Relaxed structures from a DFT study of Si at the coincidence interface of Rh(111) with TiN(001)

They can include metastable forms and reference structures, such as a clean host or a free molecule. Learned potentials proposed many of the starting structures, and made any amorphous part.

A periodic cell (N44Rh95SiTi44), relaxed in r2SCAN with the first 38 atoms held:
184
Lattice="-2.6874 9.3093 0 -10.7495 0 0 0.4083 1.3822 21.9983" pbc="T T T"
N -6.881 10.196 18.382
Ti -6.222 1.343 18.542
N -8.317 1.757 18.542
N -1.761 2.547 18.546
Ti -3.831 2.932 18.534
N -5.904 3.469 18.491
Ti -7.936 3.831 18.547
N -10.029 4.297 18.529
N -3.457 5.067 18.523
Ti -5.543 5.539 18.524
N -7.606 6.022 18.494
N -11.761 6.814 18.474
N -5.158 7.612 18.507
Ti -7.256 8.15 18.543
N -9.307 8.539 18.509
Ti -4.852 9.744 18.547
Ti -10.439 2.173 18.62
Ti -1.404 4.754 18.635
Ti -9.648 6.369 18.592
Ti -3.11 7.27 18.577
Ti -11.348 8.917 18.623
N -2.752 9.334 18.558
Rh -2.211 2.111 20.636
Rh -3.568 4.478 20.612
Rh -7.611 6.613 20.608
Rh -4.902 6.829 20.635
Rh -8.946 8.991 20.632
Rh -7.676 2.021 20.659
Rh -6.253 4.283 20.658
Rh -3.489 9.085 20.696
Rh -4.891 2.052 20.825
Rh -9.053 4.38 20.77
Rh -6.227 9.084 20.819
Rh -2.175 6.724 20.885
Rh -10.283 2.064 21.022
Rh -0.878 4.394 21.004
Rh -10.323 6.718 20.964
Rh -11.631 9.037 21.001
Rh -6.688 4.524 0.896
Rh -8.046 6.849 0.936
Rh -8.048 2.207 0.969
Rh -5.344 2.223 0.963
Rh -2.683 2.224 1.024
Rh -9.365 4.547 1.043
Rh -4.015 4.575 0.954
Rh -5.339 6.898 0.973
Rh -9.401 9.177 0.951
Rh -6.689 9.211 0.99
Rh -10.698 6.889 1.119
Rh -2.656 6.864 1.099
Rh -12.038 9.211 1.145
Rh -4.015 9.193 1.056
Rh -10.697 2.219 1.158
Rh -1.301 4.54 1.151
Rh -5.361 3.762 3.129
Rh -6.701 6.082 3.14
Rh -6.689 1.432 3.175
Rh -4.028 1.43 3.17
Rh -1.33 1.433 3.23
Rh -8.016 3.767 3.19
Rh -2.687 3.763 3.214
Rh -9.351 6.094 3.241
Rh -4.03 6.093 3.188
Rh -8.042 8.407 3.179
Rh -5.374 8.416 3.192
Rh -2.657 8.414 3.246
Rh -9.337 1.444 3.284
Rh -10.69 3.771 3.275
Rh -12.048 6.094 3.268
Rh -10.693 8.422 3.276
Rh -5.376 5.286 5.326
Rh -2.68 0.644 5.368
Rh -10.7 0.668 5.387
Rh -5.378 0.651 5.392
Rh -6.706 2.967 5.42
Rh -4.033 2.968 5.36
Rh -1.31 2.984 5.38
Rh -8.034 5.312 5.443
Rh -2.665 5.308 5.368
Rh -6.723 7.641 5.388
Rh -4.013 7.628 5.363
Rh -12.048 7.653 5.449
Rh -8.017 0.653 5.495
Rh -9.352 2.996 5.465
Rh -10.699 5.33 5.46
Rh -9.368 7.64 5.502
Rh -10.721 2.216 7.549
Rh -2.664 2.216 7.494
Rh -4.021 4.536 7.485
Rh -1.323 4.537 7.537
Rh -5.378 6.85 7.501
Rh -2.665 6.848 7.533
Rh -4.001 9.184 7.522
Rh -5.37 2.178 7.575
Rh -6.708 4.505 7.589
Rh -12.082 9.186 7.643
Rh -6.72 9.179 7.597
Rh -8.013 2.201 7.747
Rh -9.357 4.551 7.709
Rh -8.05 6.844 7.709
Rh -10.722 6.89 7.722
Rh -9.379 9.176 7.787
Si -5.303 8.364 9.402
Rh -3.931 1.461 9.695
Rh -1.333 1.469 9.719
Rh -5.297 3.724 9.729
Rh -2.668 3.758 9.715
Rh -4.049 6.047 9.668
Rh -9.489 1.42 9.796
Rh -10.804 3.746 9.758
Rh -6.624 5.985 9.763
Rh -1.414 6.062 9.767
Rh -2.881 8.37 9.827
Rh -6.615 1.341 10.08
Rh -8.059 3.729 10.087
Rh -9.425 6.152 10.104
Rh -10.907 8.438 10.062
Rh -7.659 8.36 10.1
Ti -1.742 2.639 12.009
Ti -3.44 5.087 11.973
Ti -4.14 0.876 12.13
Ti -8.369 1.757 12.107
Ti -5.88 3.439 12.104
Ti -10.078 4.275 12.089
Ti -7.608 5.97 12.135
Ti -11.813 6.846 12.108
Ti -2.765 9.46 12.086
N -6.275 1.333 12.188
N -7.976 3.861 12.205
N -9.679 6.378 12.2
Ti -5.106 7.589 12.167
N -7.251 8.088 12.189
Ti -9.326 8.528 12.151
N -11.386 8.921 12.173
N -10.429 2.19 12.317
N -3.812 3.005 12.312
N -1.385 4.709 12.337
N -5.516 5.541 12.274
N -3.084 7.232 12.297
N -4.808 9.779 12.286
N -4.186 0.898 14.253
Ti -6.277 1.332 14.29
N -8.345 1.742 14.271
Ti -10.422 2.18 14.332
N -1.742 2.59 14.314
Ti -3.801 3.013 14.296
N -5.899 3.433 14.269
Ti -7.985 3.855 14.313
N -10.055 4.286 14.289
Ti -1.382 4.716 14.309
N -3.45 5.123 14.315
Ti -5.519 5.541 14.303
N -7.61 5.972 14.267
Ti -9.696 6.382 14.3
N -11.761 6.822 14.28
Ti -3.082 7.238 14.31
N -5.159 7.661 14.264
Ti -7.242 8.091 14.29
N -9.324 8.515 14.253
Ti -11.408 8.933 14.309
N -2.718 9.362 14.288
Ti -4.778 9.787 14.302
N -6.269 1.327 16.413
Ti -8.347 1.736 16.412
Ti -1.737 2.583 16.447
N -3.818 3.006 16.439
Ti -5.902 3.453 16.387
N -7.976 3.863 16.433
Ti -10.05 4.279 16.442
Ti -3.442 5.104 16.449
N -5.527 5.543 16.437
Ti -7.615 6.002 16.391
N -9.684 6.403 16.433
Ti -11.762 6.822 16.434
Ti -5.157 7.637 16.383
N -7.244 8.092 16.414
Ti -9.322 8.527 16.38
N -11.396 8.941 16.448
Ti -2.72 9.359 16.434
N -4.793 9.771 16.444
Ti -6.87 10.193 16.361
N -10.417 2.161 16.482
N -1.374 4.693 16.48
N -3.084 7.232 16.461

A periodic cell (N44Rh95SiTi44), relaxed in r2SCAN with the first 38 atoms held:
184
Lattice="-2.6874 9.3093 0 -10.7495 0 0 0.4083 1.3822 21.9983" pbc="T T T"
N -6.881 10.196 18.382
Ti -6.222 1.343 18.542
N -8.317 1.757 18.542
N -1.761 2.547 18.546
Ti -3.831 2.932 18.534
N -5.904 3.469 18.491
Ti -7.936 3.831 18.547
N -10.029 4.297 18.529
N -3.457 5.067 18.523
Ti -5.543 5.539 18.524
N -7.606 6.022 18.494
N -11.761 6.814 18.474
N -5.158 7.612 18.507
Ti -7.256 8.15 18.543
N -9.307 8.539 18.509
Ti -4.852 9.744 18.547
Ti -10.439 2.173 18.62
Ti -1.404 4.754 18.635
Ti -9.648 6.369 18.592
Ti -3.11 7.27 18.577
Ti -11.348 8.917 18.623
N -2.752 9.334 18.558
Rh -2.211 2.111 20.636
Rh -3.568 4.478 20.612
Rh -7.611 6.613 20.608
Rh -4.902 6.829 20.635
Rh -8.946 8.991 20.632
Rh -7.676 2.021 20.659
Rh -6.253 4.283 20.658
Rh -3.489 9.085 20.696
Rh -4.891 2.052 20.825
Rh -9.053 4.38 20.77
Rh -6.227 9.084 20.819
Rh -2.175 6.724 20.885
Rh -10.283 2.064 21.022
Rh -0.878 4.394 21.004
Rh -10.323 6.718 20.964
Rh -11.631 9.037 21.001
Rh -6.717 4.52 0.909
Rh -8.076 6.839 0.932
Rh -9.431 9.17 0.946
Rh -8.076 2.201 0.956
Rh -5.37 2.212 0.966
Rh -2.706 2.218 1.027
Rh -4.039 4.569 0.965
Rh -5.364 6.888 0.977
Rh -6.715 9.204 0.993
Rh -9.399 4.536 1.065
Rh -10.729 6.884 1.132
Rh -2.681 6.862 1.104
Rh -4.038 9.191 1.054
Rh -10.727 2.21 1.169
Rh -1.328 4.536 1.161
Rh -12.068 9.207 1.159
Rh -5.402 3.745 3.138
Rh -6.743 6.07 3.136
Rh -6.734 1.421 3.174
Rh -4.065 1.423 3.182
Rh -8.066 3.748 3.197
Rh -2.725 3.753 3.225
Rh -4.07 6.083 3.197
Rh -8.087 8.404 3.17
Rh -5.407 8.412 3.188
Rh -9.388 1.431 3.308
Rh -1.368 1.421 3.251
Rh -10.732 3.761 3.297
Rh -12.089 6.09 3.282
Rh -9.396 6.088 3.252
Rh -10.738 8.42 3.294
Rh -2.696 8.411 3.262
Rh -6.773 7.603 5.337
Rh -5.43 0.641 5.4
Rh -2.727 0.636 5.391
Rh -6.771 2.965 5.388
Rh -4.08 2.957 5.373
Rh -1.361 2.975 5.395
Rh -8.098 5.293 5.446
Rh -5.425 5.279 5.352
Rh -2.707 5.295 5.382
Rh -4.061 7.621 5.374
Rh -8.079 0.65 5.541
Rh -0.02 0.651 5.45
Rh -9.414 2.973 5.506
Rh -10.756 5.315 5.485
Rh -9.425 7.636 5.502
Rh -12.099 7.652 5.473
Rh -4.076 4.524 7.493
Rh -5.438 6.832 7.468
Rh -2.732 6.841 7.54
Rh -6.789 9.152 7.543
Rh -10.811 2.19 7.622
Rh -5.456 2.178 7.579
Rh -2.714 2.169 7.581
Rh -6.778 4.482 7.579
Rh -1.386 4.516 7.554
Rh -4.073 9.165 7.573
Rh -9.429 4.524 7.75
Rh -8.117 6.831 7.669
Rh -10.782 6.874 7.721
Rh -12.156 9.21 7.734
Rh -8.108 2.193 7.815
Rh -9.453 9.158 7.794
Si -4.147 1.385 9.392
Rh -5.447 8.254 9.637
Rh -5.362 3.749 9.7
Rh -2.765 3.779 9.722
Rh -4.111 6.038 9.696
Rh -10.942 3.734 9.779
Rh -6.733 5.996 9.752
Rh -1.493 6.05 9.776
Rh -2.828 8.359 9.81
Rh -9.759 1.446 10.023
Rh -7.975 8.319 9.997
Rh -1.832 1.288 10.074
Rh -6.511 1.386 10.121
Rh -8.125 3.689 10.094
Rh -9.536 6.086 10.098
Rh -10.906 8.512 10.092
Ti -3.423 5.123 11.987
Ti -5.099 7.561 12.005
Ti -4.112 0.874 12.149
Ti -5.851 3.449 12.117
Ti -10.032 4.28 12.109
Ti -7.588 5.974 12.102
Ti -11.768 6.822 12.092
Ti -2.716 9.407 12.137
N -6.245 1.326 12.211
Ti -8.312 1.754 12.151
N -10.362 2.155 12.187
Ti -1.726 2.72 12.151
N -7.944 3.862 12.208
N -9.659 6.379 12.206
N -7.229 8.1 12.154
Ti -9.313 8.52 12.175
N -11.35 8.908 12.189
N -4.749 9.816 12.167
N -3.797 3.021 12.293
N -1.358 4.733 12.338
N -5.497 5.531 12.304
N -3.063 7.24 12.298
N -4.16 0.897 14.223
Ti -6.245 1.332 14.294
N -8.322 1.741 14.269
Ti -10.395 2.169 14.325
N -1.718 2.598 14.289
Ti -3.793 3.032 14.303
N -5.878 3.442 14.274
Ti -7.96 3.862 14.311
N -10.032 4.28 14.279
Ti -1.359 4.743 14.329
N -3.433 5.131 14.315
Ti -5.509 5.563 14.303
N -7.592 5.977 14.266
Ti -9.67 6.377 14.312
N -11.744 6.826 14.282
Ti -3.079 7.251 14.299
N -5.146 7.673 14.255
Ti -7.212 8.087 14.273
N -9.3 8.509 14.267
Ti -11.385 8.916 14.317
N -2.7 9.364 14.278
Ti -4.767 9.772 14.281
Ti -6.857 10.193 16.34
N -6.259 1.329 16.414
Ti -8.335 1.739 16.405
Ti -1.73 2.585 16.418
N -3.81 3.009 16.437
Ti -5.889 3.455 16.389
N -7.966 3.864 16.432
Ti -10.04 4.275 16.431
Ti -3.437 5.111 16.447
N -5.519 5.549 16.439
Ti -7.605 6.005 16.395
N -9.674 6.404 16.437
Ti -11.75 6.821 16.439
Ti -5.152 7.642 16.401
N -7.231 8.091 16.41
Ti -9.31 8.528 16.382
N -11.387 8.94 16.448
Ti -2.715 9.359 16.416
N -4.785 9.77 16.418
N -10.406 2.162 16.46
N -1.365 4.695 16.479
N -3.079 7.234 16.457

A periodic cell (N44Rh95SiTi44), relaxed in r2SCAN with the first 38 atoms held:
184
Lattice="-2.6874 9.3093 0 -10.7495 0 0 0.4083 1.3822 21.9983" pbc="T T T"
N -6.881 10.196 18.382
Ti -6.222 1.343 18.542
N -8.317 1.757 18.542
N -1.761 2.547 18.546
Ti -3.831 2.932 18.534
N -5.904 3.469 18.491
Ti -7.936 3.831 18.547
N -10.029 4.297 18.529
N -3.457 5.067 18.523
Ti -5.543 5.539 18.524
N -7.606 6.022 18.494
N -11.761 6.814 18.474
N -5.158 7.612 18.507
Ti -7.256 8.15 18.543
N -9.307 8.539 18.509
Ti -4.852 9.744 18.547
Ti -10.439 2.173 18.62
Ti -1.404 4.754 18.635
Ti -9.648 6.369 18.592
Ti -3.11 7.27 18.577
Ti -11.348 8.917 18.623
N -2.752 9.334 18.558
Rh -2.211 2.111 20.636
Rh -3.568 4.478 20.612
Rh -7.611 6.613 20.608
Rh -4.902 6.829 20.635
Rh -8.946 8.991 20.632
Rh -7.676 2.021 20.659
Rh -6.253 4.283 20.658
Rh -3.489 9.085 20.696
Rh -4.891 2.052 20.825
Rh -9.053 4.38 20.77
Rh -6.227 9.084 20.819
Rh -2.175 6.724 20.885
Rh -10.283 2.064 21.022
Rh -0.878 4.394 21.004
Rh -10.323 6.718 20.964
Rh -11.631 9.037 21.001
Rh -6.689 4.525 0.898
Rh -8.047 6.847 0.939
Rh -8.053 2.207 0.958
Rh -5.345 2.224 0.966
Rh -2.683 2.224 1.024
Rh -9.368 4.546 1.045
Rh -4.016 4.576 0.956
Rh -5.343 6.894 0.983
Rh -9.401 9.177 0.963
Rh -6.687 9.211 0.988
Rh -10.699 6.886 1.122
Rh -2.658 6.862 1.103
Rh -4.017 9.192 1.056
Rh -10.701 2.22 1.159
Rh -1.305 4.539 1.153
Rh -12.043 9.209 1.151
Rh -5.364 3.758 3.129
Rh -6.695 1.439 3.175
Rh -4.03 1.427 3.173
Rh -1.331 1.428 3.237
Rh -8.018 3.766 3.19
Rh -2.693 3.763 3.22
Rh -9.352 6.095 3.248
Rh -6.701 6.083 3.155
Rh -4.038 6.09 3.198
Rh -8.048 8.414 3.172
Rh -5.374 8.409 3.195
Rh -2.654 8.418 3.24
Rh -9.344 1.446 3.283
Rh -10.695 3.768 3.281
Rh -12.053 6.094 3.273
Rh -10.693 8.422 3.279
Rh -5.378 0.649 5.4
Rh -2.68 0.646 5.363
Rh -10.713 0.655 5.41
Rh -6.711 2.973 5.417
Rh -4.041 2.976 5.367
Rh -1.316 2.98 5.39
Rh -8.044 5.304 5.444
Rh -5.38 5.317 5.378
Rh -2.66 5.303 5.372
Rh -6.706 7.622 5.425
Rh -4.021 7.618 5.392
Rh -12.05 7.652 5.447
Rh -8.021 0.651 5.488
Rh -9.359 2.99 5.474
Rh -10.704 5.329 5.474
Rh -9.367 7.639 5.502
Rh -2.674 2.196 7.506
Rh -1.331 4.523 7.548
Rh -4.032 4.564 7.492
Rh -2.672 6.841 7.528
Si -5.382 6.886 7.466
Rh -6.721 9.192 7.54
Rh -4.025 9.164 7.512
Rh -10.733 2.208 7.575
Rh -5.379 2.206 7.569
Rh -6.696 4.531 7.602
Rh -12.077 9.193 7.627
Rh -8.014 2.208 7.736
Rh -9.361 4.54 7.729
Rh -8.017 6.839 7.691
Rh -10.721 6.88 7.716
Rh -9.364 9.173 7.777
Rh -4.064 6.069 9.646
Rh -5.362 8.324 9.588
Rh -3.987 1.426 9.691
Rh -5.306 3.741 9.743
Rh -2.678 3.725 9.714
Rh -9.478 1.398 9.796
Rh -1.346 1.393 9.759
Rh -10.824 3.715 9.762
Rh -6.642 6.04 9.782
Rh -1.425 6.027 9.777
Rh -2.738 8.371 9.783
Rh -7.947 8.344 10.026
Rh -10.836 8.427 10.029
Rh -6.662 1.392 10.069
Rh -8.084 3.727 10.092
Rh -9.467 6.08 10.096
Ti -3.439 5.088 11.921
Ti -1.732 2.641 12.028
Ti -4.136 0.848 12.069
Ti -8.373 1.756 12.115
Ti -5.873 3.428 12.1
Ti -10.075 4.269 12.101
Ti -7.607 5.976 12.111
Ti -11.808 6.846 12.103
Ti -5.106 7.591 12.072
Ti -2.745 9.451 12.066
N -6.271 1.333 12.186
N -7.971 3.859 12.207
N -9.678 6.374 12.202
N -7.249 8.09 12.159
Ti -9.335 8.537 12.162
N -11.381 8.918 12.178
N -10.422 2.19 12.32
N -3.807 3.008 12.304
N -1.382 4.708 12.332
N -5.511 5.535 12.283
N -3.087 7.231 12.284
N -4.789 9.782 12.267
N -6.87 10.202 14.241
Ti -6.268 1.331 14.292
N -8.341 1.741 14.274
Ti -10.423 2.174 14.333
N -1.74 2.588 14.306
Ti -3.801 3.009 14.283
N -5.895 3.432 14.268
Ti -7.978 3.86 14.31
N -10.054 4.285 14.29
Ti -1.387 4.724 14.306
N -3.448 5.122 14.316
Ti -5.516 5.543 14.293
N -7.608 5.974 14.261
Ti -9.689 6.38 14.3
N -11.762 6.823 14.275
Ti -3.09 7.244 14.297
N -5.161 7.663 14.259
Ti -7.238 8.085 14.282
N -9.321 8.512 14.259
Ti -11.406 8.927 14.313
N -2.718 9.359 14.284
Ti -4.779 9.775 14.285
N -6.267 1.327 16.413
Ti -8.346 1.736 16.411
Ti -1.74 2.583 16.441
N -3.818 3.006 16.435
Ti -5.899 3.451 16.386
N -7.975 3.862 16.431
Ti -10.05 4.278 16.44
Ti -3.443 5.107 16.448
N -5.526 5.546 16.434
Ti -7.612 6.004 16.389
N -9.683 6.402 16.433
Ti -11.76 6.82 16.432
Ti -5.159 7.639 16.393
N -7.24 8.092 16.413
Ti -9.32 8.529 16.377
N -11.396 8.94 16.449
Ti -2.721 9.356 16.432
N -4.794 9.769 16.436
Ti -6.867 10.189 16.358
N -10.416 2.161 16.481
N -1.374 4.692 16.477
N -3.085 7.231 16.456

A periodic cell (N44Rh95SiTi44), relaxed in r2SCAN with the first 38 atoms held:
184
Lattice="-2.6874 9.3093 0 -10.7495 0 0 0.4083 1.3822 21.9983" pbc="T T T"
N -6.881 10.196 18.382
Ti -6.222 1.343 18.542
N -8.317 1.757 18.542
N -1.761 2.547 18.546
Ti -3.831 2.932 18.534
N -5.904 3.469 18.491
Ti -7.936 3.831 18.547
N -10.029 4.297 18.529
N -3.457 5.067 18.523
Ti -5.543 5.539 18.524
N -7.606 6.022 18.494
N -11.761 6.814 18.474
N -5.158 7.612 18.507
Ti -7.256 8.15 18.543
N -9.307 8.539 18.509
Ti -4.852 9.744 18.547
Ti -10.439 2.173 18.62
Ti -1.404 4.754 18.635
Ti -9.648 6.369 18.592
Ti -3.11 7.27 18.577
Ti -11.348 8.917 18.623
N -2.752 9.334 18.558
Rh -2.211 2.111 20.636
Rh -3.568 4.478 20.612
Rh -7.611 6.613 20.608
Rh -4.902 6.829 20.635
Rh -8.946 8.991 20.632
Rh -7.676 2.021 20.659
Rh -6.253 4.283 20.658
Rh -3.489 9.085 20.696
Rh -4.891 2.052 20.825
Rh -9.053 4.38 20.77
Rh -6.227 9.084 20.819
Rh -2.175 6.724 20.885
Rh -10.283 2.064 21.022
Rh -0.878 4.394 21.004
Rh -10.323 6.718 20.964
Rh -11.631 9.037 21.001
Rh -6.69 4.532 0.895
Rh -8.049 6.857 0.938
Rh -8.051 2.215 0.955
Rh -5.346 2.228 0.956
Rh -2.685 2.231 1.023
Rh -9.367 4.554 1.043
Rh -4.017 4.58 0.965
Rh -5.342 6.901 0.972
Rh -9.406 9.185 0.952
Rh -6.691 9.217 0.984
Rh -10.701 6.895 1.117
Rh -2.66 6.87 1.098
Rh -12.042 9.219 1.145
Rh -4.019 9.201 1.052
Rh -10.7 2.224 1.158
Rh -1.303 4.548 1.154
Rh -5.368 3.772 3.13
Rh -6.707 6.093 3.143
Rh -6.698 1.443 3.171
Rh -4.037 1.442 3.168
Rh -1.338 1.441 3.231
Rh -8.022 3.774 3.181
Rh -2.695 3.771 3.208
Rh -9.357 6.106 3.239
Rh -4.042 6.102 3.189
Rh -8.05 8.422 3.175
Rh -5.38 8.427 3.183
Rh -2.666 8.425 3.242
Rh -9.351 1.451 3.286
Rh -10.692 3.78 3.278
Rh -12.054 6.102 3.266
Rh -10.699 8.435 3.272
Rh -10.719 0.673 5.407
Rh -5.391 0.667 5.402
Rh -2.687 0.66 5.366
Rh -6.701 2.994 5.381
Rh -4.041 2.99 5.361
Rh -1.335 3.002 5.362
Rh -8.051 5.319 5.44
Rh -5.388 5.322 5.359
Rh -2.676 5.317 5.364
Rh -12.058 7.647 5.418
Rh -4.02 7.642 5.362
Rh -6.737 7.651 5.376
Rh -8.032 0.668 5.5
Rh -9.359 3.002 5.467
Rh -10.71 5.332 5.461
Rh -9.386 7.657 5.494
Rh -2.671 2.213 7.502
Rh -1.341 4.543 7.534
Rh -4.029 4.551 7.493
Rh -5.382 6.885 7.5
Rh -2.677 6.858 7.52
Rh -6.737 9.211 7.544
Rh -4.033 9.181 7.519
Rh -10.751 2.219 7.564
Rh -5.38 2.215 7.575
Rh -6.716 4.529 7.585
Rh -12.088 9.192 7.649
Rh -8.015 2.231 7.737
Rh -9.377 4.569 7.715
Rh -10.736 6.893 7.692
Rh -8.063 6.865 7.69
Rh -9.382 9.186 7.8
Si -9.458 1.506 9.498
Rh -3.965 1.46 9.701
Rh -10.832 3.766 9.75
Rh -5.318 3.776 9.723
Rh -2.669 3.756 9.709
Rh -4.05 6.082 9.696
Rh -5.379 8.409 9.686
Rh -1.277 1.404 9.761
Rh -6.682 6.046 9.777
Rh -1.419 6.079 9.758
Rh -2.777 8.376 9.77
Rh -7.969 8.375 10.013
Rh -6.59 1.437 10.093
Rh -8.169 3.632 10.121
Rh -9.473 6.135 10.095
Rh -10.946 8.675 10.099
Ti -1.723 2.632 12.005
Ti -3.43 5.084 11.97
Ti -5.112 7.576 12.003
Ti -4.119 0.834 12.084
Ti -5.87 3.421 12.089
Ti -10.066 4.262 12.117
Ti -7.602 5.969 12.111
Ti -11.797 6.842 12.076
Ti -2.749 9.429 12.128
N -6.262 1.323 12.195
Ti -8.369 1.733 12.189
N -7.966 3.853 12.218
N -9.683 6.378 12.2
N -7.247 8.079 12.17
Ti -9.325 8.519 12.183
N -11.383 8.927 12.201
N -10.403 2.157 12.331
N -3.799 3.002 12.304
N -1.377 4.706 12.334
N -5.508 5.522 12.295
N -3.082 7.227 12.305
N -4.78 9.776 12.282
N -6.865 10.195 14.246
Ti -6.25 1.33 14.29
N -8.335 1.738 14.282
Ti -10.429 2.175 14.341
N -1.736 2.583 14.309
Ti -3.792 3.006 14.284
N -5.89 3.427 14.27
Ti -7.973 3.861 14.315
N -10.052 4.28 14.292
Ti -1.38 4.721 14.309
N -3.445 5.116 14.312
Ti -5.516 5.538 14.292
N -7.606 5.968 14.264
Ti -9.689 6.377 14.304
N -11.76 6.818 14.279
Ti -3.092 7.234 14.297
N -5.158 7.655 14.271
Ti -7.23 8.074 14.291
N -9.316 8.508 14.267
Ti -11.403 8.919 14.326
N -2.717 9.352 14.292
Ti -4.783 9.765 14.297
N -6.264 1.326 16.415
Ti -8.343 1.737 16.406
Ti -1.738 2.582 16.445
N -3.815 3.003 16.436
Ti -5.894 3.449 16.391
N -7.972 3.861 16.434
Ti -10.05 4.277 16.441
Ti -3.441 5.105 16.448
N -5.525 5.543 16.436
Ti -7.61 6 16.393
N -9.682 6.401 16.436
Ti -11.759 6.817 16.439
Ti -5.158 7.634 16.407
N -7.237 8.088 16.417
Ti -9.318 8.525 16.379
Ti -2.722 9.353 16.428
N -4.793 9.766 16.441
Ti -6.863 10.187 16.36
N -10.415 2.159 16.488
N -1.373 4.691 16.48
N -3.084 7.228 16.46
N -11.394 8.936 16.454

A periodic cell (N44Rh95SiTi44), relaxed in r2SCAN with the first 38 atoms held:
184
Lattice="-2.6874 9.3093 0 -10.7495 0 0 0.4083 1.3822 21.9983" pbc="T T T"
N -6.881 10.196 18.382
Ti -6.222 1.343 18.542
N -8.317 1.757 18.542
N -1.761 2.547 18.546
Ti -3.831 2.932 18.534
N -5.904 3.469 18.491
Ti -7.936 3.831 18.547
N -10.029 4.297 18.529
N -3.457 5.067 18.523
Ti -5.543 5.539 18.524
N -7.606 6.022 18.494
N -11.761 6.814 18.474
N -5.158 7.612 18.507
Ti -7.256 8.15 18.543
N -9.307 8.539 18.509
Ti -4.852 9.744 18.547
Ti -10.439 2.173 18.62
Ti -1.404 4.754 18.635
Ti -9.648 6.369 18.592
Ti -3.11 7.27 18.577
Ti -11.348 8.917 18.623
N -2.752 9.334 18.558
Rh -2.211 2.111 20.636
Rh -3.568 4.478 20.612
Rh -7.611 6.613 20.608
Rh -4.902 6.829 20.635
Rh -8.946 8.991 20.632
Rh -7.676 2.021 20.659
Rh -6.253 4.283 20.658
Rh -3.489 9.085 20.696
Rh -4.891 2.052 20.825
Rh -9.053 4.38 20.77
Rh -6.227 9.084 20.819
Rh -2.175 6.724 20.885
Rh -10.283 2.064 21.022
Rh -0.878 4.394 21.004
Rh -10.323 6.718 20.964
Rh -11.631 9.037 21.001
Rh -6.693 4.528 0.907
Rh -8.053 6.85 0.938
Rh -8.053 2.209 0.966
Rh -5.347 2.22 0.959
Rh -2.69 2.223 1.024
Rh -9.376 4.547 1.048
Rh -4.019 4.575 0.958
Rh -5.343 6.896 0.972
Rh -9.407 9.175 0.954
Rh -6.696 9.21 0.996
Rh -10.706 6.889 1.124
Rh -2.662 6.865 1.104
Rh -12.044 9.21 1.148
Rh -4.021 9.193 1.055
Rh -10.706 2.217 1.162
Rh -1.309 4.541 1.153
Rh -5.37 3.756 3.135
Rh -6.709 6.075 3.136
Rh -6.704 1.44 3.168
Rh -4.036 1.429 3.181
Rh -1.333 1.435 3.227
Rh -8.028 3.766 3.19
Rh -2.695 3.76 3.22
Rh -9.36 6.097 3.246
Rh -4.043 6.091 3.197
Rh -8.05 8.414 3.188
Rh -5.383 8.416 3.191
Rh -9.351 1.443 3.285
Rh -10.699 3.772 3.281
Rh -12.058 6.093 3.274
Rh -10.7 8.427 3.283
Rh -2.667 8.417 3.252
Rh -5.368 0.64 5.441
Rh -2.689 0.642 5.386
Rh -10.721 0.663 5.414
Rh -6.724 2.977 5.414
Rh -4.043 2.98 5.359
Rh -1.322 2.979 5.388
Rh -8.054 5.308 5.443
Rh -5.395 5.306 5.361
Rh -2.671 5.305 5.378
Rh -6.73 7.649 5.395
Rh -4.016 7.628 5.369
Rh -8.024 0.657 5.496
Rh -9.372 2.984 5.476
Rh -10.713 5.324 5.475
Rh -9.383 7.637 5.499
Rh -12.056 7.653 5.457
Rh -2.698 2.189 7.499
Rh -4.035 4.535 7.497
Rh -2.682 6.842 7.539
Rh -5.39 6.89 7.498
Si -6.782 9.189 7.497
Rh -4.026 9.171 7.521
Rh -10.752 2.207 7.579
Rh -5.386 2.205 7.559
Rh -6.728 4.532 7.595
Rh -1.342 4.523 7.554
Rh -12.088 9.186 7.64
Rh -8.019 2.205 7.737
Rh -9.38 4.541 7.725
Rh -10.731 6.874 7.723
Rh -8.041 6.867 7.691
Rh -9.341 9.171 7.789
Rh -4.024 1.354 9.599
Rh -5.42 8.409 9.628
Rh -5.332 3.745 9.72
Rh -2.709 3.721 9.724
Rh -4.058 6.056 9.693
Rh -9.49 1.401 9.799
Rh -1.373 1.399 9.773
Rh -10.845 3.71 9.767
Rh -6.664 6.043 9.791
Rh -1.437 6.03 9.774
Rh -2.761 8.36 9.798
Rh -7.998 8.341 10.01
Rh -10.859 8.427 10.046
Rh -6.673 1.39 10.079
Rh -8.091 3.733 10.087
Rh -9.485 6.078 10.101
Ti -1.723 2.647 12.031
Ti -3.434 5.094 11.982
Ti -5.112 7.586 11.963
Ti -4.125 0.848 12.094
Ti -8.369 1.758 12.117
Ti -5.874 3.42 12.092
Ti -10.069 4.268 12.109
Ti -7.601 5.977 12.118
Ti -11.798 6.843 12.095
Ti -2.742 9.453 12.098
N -6.267 1.331 12.187
N -7.968 3.857 12.206
N -9.673 6.375 12.204
N -7.241 8.089 12.173
Ti -9.332 8.536 12.164
N -11.377 8.919 12.182
N -10.415 2.188 12.32
N -3.801 2.996 12.284
N -1.376 4.714 12.332
N -5.51 5.529 12.29
N -3.079 7.24 12.285
N -4.786 9.784 12.262
N -6.866 10.202 14.237
Ti -6.265 1.328 14.291
N -8.338 1.741 14.276
Ti -10.422 2.175 14.336
N -1.738 2.589 14.306
Ti -3.798 3.009 14.282
N -5.891 3.432 14.265
Ti -7.973 3.858 14.312
N -10.05 4.285 14.29
Ti -1.38 4.725 14.31
N -3.446 5.122 14.303
Ti -5.516 5.551 14.287
N -7.604 5.973 14.265
Ti -9.685 6.383 14.302
N -11.76 6.824 14.277
Ti -3.095 7.251 14.287
N -5.157 7.662 14.265
Ti -7.227 8.083 14.283
N -9.317 8.512 14.261
Ti -11.401 8.925 14.315
N -2.715 9.36 14.284
Ti -4.78 9.771 14.288
N -6.266 1.328 16.413
Ti -8.343 1.738 16.411
Ti -1.74 2.583 16.439
N -3.816 3.006 16.431
Ti -5.896 3.451 16.386
N -7.973 3.862 16.432
Ti -10.049 4.278 16.439
Ti -3.443 5.109 16.442
N -5.525 5.547 16.433
Ti -7.61 6.004 16.391
N -9.681 6.403 16.434
Ti -11.759 6.819 16.435
Ti -5.157 7.639 16.406
N -7.237 8.09 16.415
Ti -9.318 8.528 16.378
Ti -2.721 9.355 16.428
N -4.793 9.768 16.436
Ti -6.865 10.19 16.353
N -10.414 2.161 16.482
N -1.373 4.693 16.477
N -3.085 7.231 16.454
N -11.395 8.94 16.45
